First-principles data

[DFT-HSE06] ScCa2SbO6 (space group P2_1/c), (010) surface, 11.3 Å slab: conduction band minimum below the vacuum level = 3.05 eV
[DFT-PBEsol] calcium zinc antimonide (CaZn2Sb2) (space group P-3m1), (10-11) surface, 13.6 Å slab: conduction band minimum below the vacuum level = 3.69 eV
[DFT-PBEsol] Al3AsSb2 (space group P6_3mc), (10-10) surface, 11.0 Å slab: conduction band minimum below the vacuum level = 4.15 eV
[r²SCAN+D3(BJ)-ATM] potassium cadmium fluoride (KCd2F5) (space group Immm), (100) surface, 3.5 Å slab: conduction band minimum below the vacuum level = 2.91 eV